First-principles data

HISS predicts that the (110) surface of CsBH4 in F-43m (12.8 Å film) has a calculated band gap of 6.8 eV.

PET-OMat-S (machine-learned potential) predicts that Ti₂Rh₃Cu in P3̄m1 (remark: without LO-TO splitting) has a highest zone-center phonon frequency of 265 cm⁻¹.

hybrid DFT (HSE06) gives a neutral magnesium vacancy in MgAg₃Ga₃ in R3̄ (28-atom cell) a density of states within about 0.4 eV of the Fermi level of 0.236 states/eV per atom.

DFT (r2SCAN) gives Ti2InN in P63/mmc a lattice constant a of 3.073 Å and a lattice constant c of 14.04 Å. Measurements on it find a = 3.07, c = 13.97 Å (hexagonal).

SOGGA11-X predicts that Al₂AsSb in I4̄2d has a bulk modulus of 67 GPa.

SCAN+rVV10 gives Si substituting for Al (site 1 of 3) in MnAl6 in Cmcm (1 in 36) a density of states within about 0.4 eV of the Fermi level of 0.293 states/eV per atom.

DFT (PBEsol) predicts that TiSiSb in P4/nmm has a bulk modulus of 121 GPa.

DFT (r2SCAN) predicts that a sheet of Pb₂STe (remark: doubtful) has an ionization potential of 4.3 eV.

PET-MAD-S 1.6 (machine-learned potential) predicts that Sr₂RhGa₆ in P3̄m1 has a volume of 20 Å³ per atom.

r2SCAN+rVV10+SOC predicts that copper-site hafnium (site 1 of 2) in kesterite-type Cu₂ZnSnSe₄ (1 in 10) (remark: doubtful: it includes the strain energy of another functional's geometry) has a substitution energy of 0.0 eV.

r2SCAN+rVV10 gives LaRhSn₅ in P4/mmm (remark: doubtful: the cell's symmetry or starting geometry may have kept it from a lower structure) a density of states within about 0.4 eV of the Fermi level of 0.451 states/eV per atom.

GAM predicts that a (112̄0)-oriented CdS surface in R3m (4.1 Å film) (remark: doubtful: it includes the strain energy of another functional's geometry) has a surface energy of 0.3 J/m².

DFT (r2SCAN) gives neptunium-site strontium in NpSi₃ in P4/mmm (1 in 8) a density of states within about 0.4 eV of the Fermi level of 0.633 states/eV per atom, a spin polarisation near the Fermi level of 11.39 % and a largest spin moment on one atom of 2.994 μB.

DFT (r2SCAN) predicts that Ba₂MnCrP₄O₁₄ in P1 has a net magnetic moment of 0.4 μB per atom.

r2SCAN+D4 predicts that In2TeSe in Cm has a calculated widest gap near the Fermi level of 0.912 eV and a calculated gap between filled and empty levels of 0.912 eV.

DFT (r2SCAN) predicts that a (001)-oriented scheelite-type CsTcO₄ surface in I4₁/a (13.9 Å film) has an electron affinity of 3.6 eV.

DFT (r2SCAN) gives niobium-site platinum in cubic Nb₃Sn (1 in 24) a lattice constant a of 5.291 Å, a mean distance from the doped site to its 14 nearest neighbours of 3.088 Å and a change in volume per atom of -0.759 %.

r2SCAN+SOC gives a (112̄0)-oriented SrCuBi surface in R3m (6.9 Å film) an electron affinity of 3.4 eV.

DFT (PBEsol) predicts that palladium-site silver (site 2 of 3) in Pd₃Cu₃In₂ in Pmmm (1 in 12) has a substitution energy of 1.1 eV.

N12 gives a (112̄0)-oriented RbBrF₂ surface in R3̄m (9.1 Å film) an electron affinity of 2.8 eV.

hybrid DFT (HSE06) gives Cs₂K₂CdAs₂ in R3̄m a formation energy of -0.5 eV per atom.

DFT (r2SCAN) predicts that a (100)-oriented Hf₂TaNbGe₂ surface in Immm (7.6 Å film) has a surface energy of 2.5 J/m².

DFT (r2SCAN) predicts that the (010) surface of TaMoSi in Ima2 (9.0 Å film) has a mean distance to the nearest neighbour of 2.530 Å, a distance between the film's outermost nuclei of 7.474 Å and a shortest distance between two atoms of 2.428 Å.

hybrid DFT (HSE06) predicts that Cd5S3SeTe in Imm2 has a calculated band gap of 1.3 eV.

hybrid DFT (HSE06) predicts that a neutral Ga-on-P antisite in In2GaPSb2 in P3m1 (24-atom cell, from the pure elements) (remark: doubtful: it includes the strain energy of another functional's geometry) has a formation energy of 1.9 eV.

r2SCAN+rVV10 predicts that Al substituting for Ge in Ti4Co7Ge6 in Im-3m (1 in 12) (remark: doubtful: it includes the strain energy of another functional's geometry) has a substitution energy of 0.0 eV.

PET-OMAD-S (machine-learned potential) predicts that Sc₄HfAl₂ in R3̄m has a volume of 20 Å³ per atom.

hybrid DFT (HSE06) gives a neutral N vacancy (4-fold site) in PdNi3N in Cm (30-atom cell, from the pure elements) (remark: doubtful: it includes the strain energy of another functional's geometry) a formation energy of 1.2 eV.

DFT (PBEsol) gives KNaGe₂As₂ in P3m1 an elastic constant C13 of 18.71 GPa, an elastic constant C33 of 51.80 GPa, an elastic constant C44 of 18.03 GPa, a Poisson's ratio (Hill average) of 0.238, a longitudinal speed of sound in a polycrystal of 4.083 km/s and a transverse speed of sound in a polycrystal of 2.393 km/s.

DFT (r2SCAN) gives a (112̄0)-oriented Cd₂Zn₂S₃Te surface in R3m (6.1 Å film) a calculated smallest direct gap of 2.235 eV.

vdW-DF3-opt2 predicts that TiAl3-type TaPd₃ has a density of states within about 0.4 eV of the Fermi level of 0.404 states/eV per atom.

hybrid DFT (HSE06) predicts that niobium-site manganese in tetragonal YNbO₄ (1 in 10) has a substitution energy of 6.4 eV.